Calculated properties

At the r2SCAN meta-GGA level, wurtzite AlN containing 8.33 at.% scandium relative to total cations (film orientation (0001), +1% biaxial strain, single quasi-random Al44Sc4N48 supercell, mono-domain) (remark: not checked against measurements) shows a piezoelectric modulus d33,f of a laterally clamped film along the surface normal of 6.34 pm/V. In experiments on Ru (hcp, P63/mmc), the work function is 5.4 eV (single crystal, (0001) face). According to LDA on rescaled PBEsol geometries, a (0001)-oriented surface of Ru [#194] (no reconstruction) (remark: not checked against measurements) has a work function Φ of 5.4 eV.